* amorphous In-Zn mixed oxide with a molar In-to-Zn ratio of 5:1, O atom (bonded to 3 In and 1 Zn; 3.30 Å from the defect) at an O vacancy (charge 0; the missing O was bonded to 3 In; nearest metals In at 2.3 Å, In at 2.3 Å, In at 2.4 Å, In at 2.8 Å and In at 3.2 Å): r²SCAN (remark: such values missed their lab check; a learned potential made the glass) ¹⁷O C_Q -2.81 MHz, η (EFG) 0.63
* hexagonal TaSi2 (space group P6222), one P atom captured by the Si monovacancy, P coordination: 5 Ta + 7 Si, incl. E_f of the Si vacancy, μ_P from P2(g), μ_Si from elemental Si: PBEsol on rescaled r2SCAN geometries (remark: not checked against measurements) solution energy E_sol excluding zero-point energy -1.10 eV, solution energy E_sol with r²SCAN ZPE -1.07 eV
* orthorhombic TiSi2 (space group Cmcm), B(i), in 1 bar B2H6 + 1 bar H2, provided no compound precipitates: PBEsol on rescaled r2SCAN geometries (remark: not checked against measurements) common logarithm of the equilibrium B-to-host atom ratio in solid solution at 100 °C -24.8, common logarithm of the equilibrium B-to-host atom ratio in solid solution at 400 °C -11.8, common logarithm of the equilibrium B-to-host atom ratio in solid solution at 800 °C -5.6
* hydroxylated α-Al2O3(0001) with a bridging OH density of 15.3 nm⁻², band of the O-H stretch of OH bonded to two Al (3 modes per cell) at the reacting site after the step O-H* + HfI4 → O-HfI3* + HI, 1.4 nm² per periodic cell: r2SCAN+rVV10 (remark: the product may have lower forms) average length of the stretching bonds 0.962 Å, Cartesian force constant of the bonded pair projected onto the bond axis 49.0 eV/Å²